[r2SCAN] RbMnVBr6 (P312), neutral native vanadium interstitial, 27-atom cell: maximum host-atom displacement = 0.263 Å
[r2SCAN] HfIn2 (P4/mmm), neutral C interstitial, 24-atom cell: maximum host-atom displacement = 0.167 Å
[r2SCAN] ordered SrAg2Sb0.5As1.5 (P-4m2), neutral native Sb interstitial (Sb_i), 30-atom cell: maximum host-atom displacement = 1.336 Å
[r2SCAN] Y4Ag (I4/m), neutral native Ag interstitial (Ag_i), 25-atom cell: maximum host-atom displacement = 0.401 Å